Simulation summary

* tetragonal intermetallic NiAgAu (P4/nmm): DFT-r2SCAN shortest Ni–Ni bond length 2.39 Å, NN Ni–Au separation 2.66 Å, shortest Ag–Ag bond length 2.88 Å
* tetragonal La10US16 (lanthanum uranium sulfide) (P-4): DFT-r2SCAN local magnetic moment on U 2.64 μB